Computed values

r²SCAN run on interstitial H in amorphous In-Ga oxide (In:Ga = 2:1), charge -1, with H bonded to In at 1.79 Å, In at 1.80 Å, and 2.39 Å from the nearest O (remark: a learned potential made the glass; this method's wavenumbers just missed their lab check) finished: highest harmonic wavenumber of H = 1946 cm-1, Bader charge of H = -0.42 e
r²SCAN run on an O vacancy holding one H in amorphous Ga-Zn oxide (Ga:Zn = 1:1), charge -1, with H bonded to Zn at 1.57 Å, Ga at 1.84 Å, and 2.32 Å from the nearest O (remark: a learned potential made the glass; this method's wavenumbers just missed their lab check) finished: highest harmonic wavenumber of H = 1776 cm-1, Bader charge of H = -0.43 e
r²SCAN run on H at an interstitial site in amorphous In-Zn oxide (In:Zn = 5:1 at. ratio), q = -1, H–In = 1.78 and 2.27 Å, nearest O at 2.46 Å from H (remark: a learned potential made the glass; this method's wavenumbers just missed their lab check) finished: highest harmonic wavenumber of H = 1641 cm-1, Bader charge of H = -0.43 e
r²SCAN run on hydrogen interstitial in low-density a-InGaZnO4 with a density of 5.53 g cm⁻³, q = -1, H–In = 1.81 and 2.06 Å, nearest O at 2.66 Å from H (remark: a learned potential made the glass; this method's wavenumbers just missed their lab check) finished: highest harmonic wavenumber of H = 1507 cm-1, Bader charge of H = -0.44 e
r²SCAN run on single H trapped at an O vacancy in amorphous In–Zn–O with an In:Zn cation ratio of 1:2, q = +1, H–Zn = 1.63 and 1.65 Å, nearest O at 2.82 Å from H (remark: a learned potential made the glass; this method's wavenumbers just missed their lab check) finished: highest harmonic wavenumber of H = 1605 cm-1, Bader charge of H = -0.39 e
r²SCAN run on H at an interstitial site in amorphous In-Ga-Zn oxide (In:Ga:Zn = 1:3:6 at. ratio), q = -1, H–Ga = 1.60 Å, H–Zn = 1.91 Å, nearest O at 2.45 Å from H (remark: a learned potential made the glass; this method's wavenumbers just missed their lab check) finished: highest harmonic wavenumber of H = 1722 cm-1, Bader charge of H = -0.44 e
r²SCAN run on a-In2O3:H_i, q = -1, H–In = 1.83 and 2.23 Å, nearest O at 2.67 Å from H (remark: a learned potential made the glass; this method's wavenumbers just missed their lab check) finished: highest harmonic wavenumber of H = 1420 cm-1, Bader charge of H = -0.45 e
r²SCAN run on H_O (one H on an O site) in amorphous In-Ga-Zn oxide with In:Ga:Zn = 4:2:3, q = -1, H–Zn = 1.57 Å, H–In = 2.08 Å, nearest O at 2.38 Å from H (remark: a learned potential made the glass; this method's wavenumbers just missed their lab check) finished: highest harmonic wavenumber of H = 1783 cm-1, Bader charge of H = -0.46 e
r²SCAN run on single H trapped at an O vacancy in amorphous In–Ga–O with an In:Ga cation ratio of 1:5, q = +1, H–Ga = 1.66 and 1.78 Å, nearest O at 2.60 Å from H (remark: a learned potential made the glass; this method's wavenumbers just missed their lab check) finished: highest harmonic wavenumber of H = 1640 cm-1, Bader charge of H = -0.48 e
r²SCAN run on H_O (one H on an O site) in amorphous In-Ga-Zn oxide with In:Ga:Zn = 3:1:1, q = +1, H–Ga = 1.74 Å, H–In = 1.91 Å, nearest O at 2.52 Å from H (remark: a learned potential made the glass; this method's wavenumbers just missed their lab check) finished: highest harmonic wavenumber of H = 1494 cm-1, Bader charge of H = -0.47 e
r²SCAN run on H at an interstitial site in amorphous In-Ga-Zn oxide (In:Ga:Zn = 1:3:2 at. ratio), q = -1, H–Zn = 1.56 Å, H–Ga = 1.92 Å, nearest O at 2.34 Å from H (remark: a learned potential made the glass; this method's wavenumbers just missed their lab check) finished: highest harmonic wavenumber of H = 1777 cm-1, Bader charge of H = -0.42 e
r²SCAN run on H at an interstitial site in amorphous In-Ga-Zn oxide (In:Ga:Zn = 1:1:2 at. ratio), q = -1, H–Zn = 1.71 Å, H–In = 1.91 Å, nearest O at 2.65 Å from H (remark: a learned potential made the glass; this method's wavenumbers just missed their lab check) finished: highest harmonic wavenumber of H = 1597 cm-1, Bader charge of H = -0.46 e
r²SCAN run on an O vacancy holding one H in amorphous In-Ga-Zn oxide (In:Ga:Zn = 10:1:1), charge +1, with H bonded to In at 1.79 Å, In at 2.06 Å, and 2.51 Å from the nearest O (remark: a learned potential made the glass; this method's wavenumbers just missed their lab check) finished: highest harmonic wavenumber of H = 1666 cm-1, Bader charge of H = -0.44 e
r²SCAN run on interstitial H in amorphous In-Ga-Zn oxide (In:Ga:Zn = 1:2:1), charge -1, with H bonded to In at 1.78 Å, and 2.58 Å from the nearest O (remark: a learned potential made the glass; this method's wavenumbers just missed their lab check) finished: highest harmonic wavenumber of H = 1546 cm-1, Bader charge of H = -0.40 e
r²SCAN run on single H trapped at an O vacancy in amorphous Ga–Zn–O with an Ga:Zn cation ratio of 2:1, q = +1, H–Ga = 1.60 Å, H–Zn = 1.91 Å, nearest O at 2.66 Å from H (remark: a learned potential made the glass; this method's wavenumbers just missed their lab check) finished: highest harmonic wavenumber of H = 1757 cm-1, Bader charge of H = -0.44 e
r²SCAN run on H at an interstitial site in amorphous In-Ga-Zn oxide (In:Ga:Zn = 2:1:1 at. ratio), q = -1, H–In = 1.75 and 2.13 Å, nearest O at 2.60 Å from H (remark: a learned potential made the glass; this method's wavenumbers just missed their lab check) finished: highest harmonic wavenumber of H = 1755 cm-1, Bader charge of H = -0.41 e
r²SCAN run on single H trapped at an O vacancy in amorphous In–Zn–O with an In:Zn cation ratio of 1:3, q = -1, H–In = 1.73 Å, H–Zn = 1.73 Å, nearest O at 2.23 Å from H (remark: a learned potential made the glass; this method's wavenumbers just missed their lab check) finished: highest harmonic wavenumber of H = 1901 cm-1, Bader charge of H = -0.39 e
r²SCAN run on H at an interstitial site in amorphous Ga-Zn oxide (Ga:Zn = 5:1 at. ratio), q = -1, H–Ga = 1.61 Å, H–Zn = 1.68 Å, nearest O at 2.42 Å from H (remark: a learned potential made the glass; this method's wavenumbers just missed their lab check) finished: highest harmonic wavenumber of H = 1792 cm-1, Bader charge of H = -0.41 e
r²SCAN run on H_O (one H on an O site) in amorphous In-Ga-Zn oxide with In:Ga:Zn = 3:2:1, q = -1, H–Ga = 1.67 and 1.70 Å, nearest O at 2.23 Å from H (remark: a learned potential made the glass; this method's wavenumbers just missed their lab check) finished: highest harmonic wavenumber of H = 1700 cm-1, Bader charge of H = -0.50 e
r²SCAN run on H at an interstitial site in amorphous In-Zn oxide (In:Zn = 1:5 at. ratio), charge -1, with H bonded to Zn at 1.63 Å, In at 1.88 Å, Zn at 2.19 Å, and 2.56 Å from the nearest O (remark: a learned potential made the glass; this method's wavenumbers just missed their lab check) finished: highest harmonic wavenumber of H = 1750 cm-1, Bader charge of H = -0.45 e
r²SCAN run on an O vacancy holding one H in amorphous In-Ga oxide (In:Ga = 1:1), charge -1, with H bonded to Ga at 1.54 Å, In at 2.02 Å, and 2.27 Å from the nearest O (remark: a learned potential made the glass; this method's wavenumbers just missed their lab check) finished: highest harmonic wavenumber of H = 2046 cm-1, Bader charge of H = -0.43 e
r²SCAN run on single H trapped at an O vacancy in amorphous In–Si–O with an In:Si cation ratio of 5:1, charge q = +1, H threefold coordinated to In at 1.93, 2.00 and 2.18 Å, with its closest O 2.55 Å away (remark: a learned potential made the glass; this method's wavenumbers just missed their lab check) finished: highest harmonic wavenumber of H = 1380 cm-1, Bader charge of H = -0.48 e
r²SCAN run on interstitial H in amorphous In-Ga-Zn oxide (In:Ga:Zn = 2:3:1), charge -1, with H bonded to Ga at 1.87 Å, In at 1.95 Å, and 2.40 Å from the nearest O (remark: a learned potential made the glass; this method's wavenumbers just missed their lab check) finished: highest harmonic wavenumber of H = 1245 cm-1, Bader charge of H = -0.50 e
r²SCAN run on single H trapped at an O vacancy in amorphous In–Zn–O with an In:Zn cation ratio of 1:1, charge +1, with H bonded to In at 1.86 Å, Zn at 1.90 Å, In at 2.17 Å, and 2.74 Å from the nearest O (remark: a learned potential made the glass; this method's wavenumbers just missed their lab check) finished: highest harmonic wavenumber of H = 1378 cm-1, Bader charge of H = -0.46 e
r²SCAN run on H at an interstitial site in amorphous In-Ga oxide (In:Ga = 1:2 at. ratio), q = -1, H–In = 1.81 Å, H–Ga = 1.90 Å, nearest O at 2.46 Å from H (remark: a learned potential made the glass; this method's wavenumbers just missed their lab check) finished: highest harmonic wavenumber of H = 1582 cm-1, Bader charge of H = -0.48 e
r²SCAN run on H at an interstitial site in amorphous In-Ga-Zn oxide (In:Ga:Zn = 1:4:1 at. ratio), Ga-bound H in charge state -1, bond length 1.56 Å, min. H···O separation 2.40 Å (remark: a learned potential made the glass; this method's wavenumbers just missed their lab check) finished: highest harmonic wavenumber of H = 1887 cm-1, Bader charge of H = -0.41 e